- InAlP2 [P-4m2], interstitial Cr: HSE06 (remark: a lower state may be missing; a less sure level; less sure for a partly filled d or f shell; a charge may not be stable; this method missed its lab check) (2+/+) double donor level above the valence band 0.19 eV, (2+/+) double donor level below the conduction band 2.07 eV
- hexagonal germanium(IV) oxide, missing Ge atom, net spin 1 μB at charge -1 and 0 μB at charge -2, in a metastable form at charge -1: HISS (remark: one charge is never the lowest (negative U); this method missed its lab check) (-/2-) double acceptor level above the valence band 4.30 eV, (-/2-) double acceptor level below the conduction band 2.61 eV
- low quartz (silicon(IV) oxide), defect pair of S incorporated on the O sublattice and Zr incorporated on the Si sublattice, net spin 0 μB at charge +2 and 1 μB at charge +1, in a metastable form at charge +2: DD-r2SCAN (remark: it has rearranged away from the named sites) (2+/+) double donor level above the valence band 2.23 eV, (2+/+) double donor level below the conduction band 8.35 eV
- zinc-blende gallium monoarsenide, Rh interstitial, in its lowest form at each charge: r2SCAN (0/-) acceptor level above the valence band 0.73 eV, ∂(ε(0/-1) − E_VBM)/∂P 7 meV/GPa, d(E_C − E_T)/dp, 0/-1 level 104 meV/GPa
- ordered Hf0.5Zr0.5O2 [P-1], Co incorporated on the Hf sublattice, an ordered alloy: HSE06 (remark: less sure for a partly filled d or f shell; the carriers may be the host's own; a charge may not be stable; the host's gap may be too narrow; this method missed its lab check) (3+/2+) triple donor level above the valence band 0.47 eV, (3+/2+) triple donor level below the conduction band 4.98 eV
- aluminum atom replacing sulfur in a free-standing 1T-HfS2 monolayer: dielectric-dependent range-separated hybrid r2SCAN (remark: depends on the cell's size; such values missed their lab check) (0/-) acceptor level above the valence band 2.82 eV, (0/-) acceptor level below the conduction band 0.23 eV, CTL (0/-1) w.r.t. vacuum -4.67 eV
- cubic scandium sesquioxide [Ia-3], defect pair of Zr incorporated on the Sc sublattice and Zr incorporated on the Sc sublattice, in its lowest form at each charge: DD-r2SCAN (remark: the pair may not be bound; not checked against measurements) (2+/0) transition level above the valence band 5.34 eV, ∂(ε(+2/0) − E_VBM)/∂P 5 meV/GPa, d(E_C − E_T)/dp, +2/0 level 3 meV/GPa
- diamond cubic elemental silicon [Fd-3m], defect pair of a substitutional C impurity and a Fe interstitial, net spin 3 μB at charge +1 and 2 μB at charge 0, in a metastable form at charge 0: r2SCAN (remark: the pair isn't bound at some charges; this method missed its lab check) (+/0) donor level above the valence band 0.48 eV, (+/0) donor level below the conduction band 0.30 eV
- an extra La atom in amorphous SiO2 of low density, mean over cells' lowest sites: HSE06 on r2SCAN geometries (remark: not checked against measurements; the glass is a bond-switching model) (2+/+) double donor level above the valence band 2.78 eV, (+/0) donor level above the valence band 5.84 eV
- alpha-gallium mononitride, defect pair of Mg incorporated on the Ga sublattice and Zn incorporated on the Ga sublattice, net spin 1 μB at charge -1 and 0 μB at charge -2: r2SCAN (remark: the pair isn't bound at some charges; this method missed its lab check) (-/2-) double acceptor level above the valence band 0.71 eV, (-/2-) double acceptor level below the conduction band 1.65 eV
- gallium substituted on the Sn sublattice and paired with a neighbouring S vacancy in free-standing 1T-SnS2 monolayer: r2SCAN+rVV10 with spin–orbit coupling (remark: such values missed their lab check) (0/-) acceptor level above the valence band 1.81 eV, (0/-) acceptor level below the conduction band 0.14 eV, CTL (0/-1) w.r.t. vacuum -5.30 eV
- Al7BN8 [Cm], interstitial Mo, an ordered alloy: r2SCAN with HSE06 band edges (remark: a lower state may be missing; less sure for a partly filled d or f shell; a charge may not be stable; the carriers may be the host's own; the host's gap may be too narrow) (2-/3-) triple acceptor level above the valence band 5.06 eV, (2-/3-) triple acceptor level below the conduction band 0.03 eV
- indium gallium zinc oxide [P2/m], defect pair of Li incorporated on the Zn sublattice and Li incorporated on the Zn sublattice, with its cations ordered, net spin 1 μB at charge +1 and 0 μB at charge 0: HISS (remark: this method missed its lab check) (+/0) donor level above the valence band 0.98 eV, (+/0) donor level below the conduction band 3.07 eV
- ZrSiO4 [I41/amd], N on O's site, net spin 1 μB at charge +4 and 2 μB at charge +3: HSE06 (remark: it has rearranged away from the named sites; the same atoms are lower as another defect; one charge is never the lowest (negative U)) (4+/3+) transition level above the valence band 3.00 eV, (4+/3+) transition level below the conduction band 3.46 eV
- β-trisilicon tetranitride, defect pair of Al incorporated on the Si sublattice and a missing N atom, on the N site with 3 Si neighbours at a mean 1.73 Å, net spin 0 μB at charge +2 and 1 μB at charge +1: HISS (remark: one charge is never the lowest (negative U); this method missed its lab check) (2+/+) double donor level above the valence band 2.00 eV, (2+/+) double donor level below the conduction band 4.63 eV
- ordered ZnSe0.25S0.75 [P-43m], C interstitial, an ordered alloy: DD-RSH-CAM (remark: a lower state may be missing; this method missed its lab check) (+/0) donor level above the valence band 1.55 eV, (+/0) donor level below the conduction band 2.16 eV, (0/-) acceptor level above the valence band 2.83 eV, (0/-) acceptor level below the conduction band 0.88 eV
- 3C-gallium monophosphide, Sb incorporated on the Ga sublattice, net spin 0 μB at charge 0 and 1 μB at charge -1: HISS (remark: this method missed its lab check) (0/-) acceptor level above the valence band 2.40 eV, (0/-) acceptor level below the conduction band 0.14 eV
- galena (lead monosulfide), Rh incorporated on the Pb sublattice: DD-RSH-CAM (remark: spin-orbit coupling matters here, and is left out; less sure for a partly filled d or f shell; this method missed its lab check) (+/0) donor level above the valence band 0.21 eV, (+/0) donor level below the conduction band 0.37 eV
- an extra Zr atom in hydrogenated amorphous silicon nitride (SiN:H) with 20% H, mean over cells' lowest sites: DD-PBE0 on r2SCAN geometries (remark: not checked against measurements; the glass is a bond-switching model) (4+/3+) transition level above the valence band 1.36 eV, (3+/2+) triple donor level above the valence band 1.40 eV
- α-aluminum(III) oxide [R-3c], Cl incorporated on the O sublattice, net spin 1 μB at charge 0 and 0 μB at charge -1: DD-r2SCAN (remark: one charge is never the lowest (negative U)) (0/-) acceptor level above the valence band 8.58 eV, (0/-) acceptor level below the conduction band 1.57 eV
- cubic strontium titanium trioxide, Pt incorporated on the Sr sublattice: HSE06 (remark: not converged with the cell's size; spin-orbit coupling matters here, and is left out; less sure for a partly filled d or f shell; a charge may not be stable; an unsure finite-size correction; the carriers may be the host's own; the host's gap is unsure) (6+/5+) transition level above the valence band 0.05 eV, (6+/5+) transition level below the conduction band 3.28 eV
- O on Se's site beside O on Se's site across the layer in free-standing monolayer 2H-MoSe2: dielectric-dependent range-separated hybrid r2SCAN (remark: the defect holds the carrier little better than the perfect sheet does; a charge is only barely stable; such values missed their lab check) (0/-) acceptor level above the valence band 2.38 eV, (0/-) acceptor level below the conduction band 0.05 eV, CTL (0/-1) w.r.t. vacuum -3.60 eV
- wurtzite aluminium nitride, defect pair of Hf incorporated on the Al sublattice and a missing N atom, net spin 1 μB at charge -1 and 0 μB at charge -2: HISS (remark: this method missed its lab check) (-/2-) double acceptor level above the valence band 5.42 eV, (-/2-) double acceptor level below the conduction band 1.19 eV
- β-gallium sesquioxide [C2/m], defect pair of Al incorporated on the Ga sublattice and a missing O atom, on the O site with 3 Ga neighbours at a mean 1.91 Å and the Ga site with 6 O neighbours at a mean 2.00 Å, net spin 0 μB at charge +2 and 1 μB at charge +1, in a metastable form at charge +2: HSE06 (remark: one charge is never the lowest (negative U); the pair isn't bound at some charges) (2+/+) double donor level above the valence band 3.18 eV, (2+/+) double donor level below the conduction band 1.02 eV
- ferroelectric orthorhombic hafnium(IV) oxide, defect pair of Sr incorporated on the Hf sublattice and Sr incorporated on the Hf sublattice, in its lowest form at each charge: HSE06 (remark: not checked against measurements) (-/2-) double acceptor level above the valence band 1.15 eV, ∂(ε(-1/-2) − E_VBM)/∂P 10 meV/GPa, d(E_C − E_T)/dp, -1/-2 level -1 meV/GPa
- rutile titanium(IV) oxide [P4_2/mnm], Zn incorporated on the Ti sublattice, net spin 1 μB at charge -1 and 0 μB at charge -2: HISS (remark: one charge is never the lowest (negative U); depends on the cell's size; the host itself traps this carrier about as well; this method missed its lab check) (-/2-) double acceptor level above the valence band 0.88 eV, (-/2-) double acceptor level below the conduction band 3.28 eV
- substitutional Sb at the B site with an adjacent H adatom in a freestanding h-BN monolayer: r2SCAN+rVV10 (remark: such values missed their lab check) (+/0) donor level above the valence band 1.04 eV, CTL (+1/0) w.r.t. vacuum -5.00 eV, (0/-) acceptor level above the valence band 3.93 eV, CTL (0/-1) w.r.t. vacuum -2.11 eV
- magnesium aluminium oxide spinel [Fd-3m], Au interstitial: HSE06 (remark: a lower state may be missing; spin-orbit coupling matters here, and is left out; less sure for a partly filled d or f shell; the host's gap may be too narrow; this method missed its lab check) (3+/2+) triple donor level above the valence band 1.25 eV, (3+/2+) triple donor level below the conduction band 5.93 eV, (2+/+) double donor level above the valence band 1.62 eV, (2+/+) double donor level below the conduction band 5.56 eV, (+/-) transition level above the valence band 5.51 eV, (+/-) transition level below the conduction band 1.68 eV
- alpha-diantimony tritelluride, Cr incorporated on the Sb sublattice: HSE06 (remark: an unsure finite-size correction; spin-orbit coupling matters here, and is left out; less sure for a partly filled d or f shell; this method missed its lab check) (0/-) acceptor level above the valence band 0.17 eV
- interstitial Co in amorphous La2Hf2O7, mean over cells' lowest sites: r2SCAN (remark: not checked against measurements; a learned potential made the glass) (3+/2+) triple donor level above the valence band 1.03 eV, (2+/+) double donor level above the valence band 2.51 eV, (+/0) donor level above the valence band 3.12 eV, (0/-) acceptor level above the valence band 3.35 eV
- 4H-carborundum, defect pair of Be incorporated on the Si sublattice and F incorporated on the C sublattice, in its lowest form at each charge: HSE06 (remark: not checked against measurements) (+/-) transition level above the valence band 1.98 eV, ∂(ε(+1/-1) − E_VBM)/∂P 2 meV/GPa, d(E_C − E_T)/dp, +1/-1 level 0 meV/GPa
- bixbyite diindium trioxide, defect pair of N incorporated on the O sublattice and a H interstitial, net spin 1 μB at charge +1 and 0 μB at charge 0, in a metastable form at charge 0: HISS (remark: one charge is never the lowest (negative U); this method missed its lab check) (+/0) donor level above the valence band 2.15 eV, (+/0) donor level below the conduction band 1.40 eV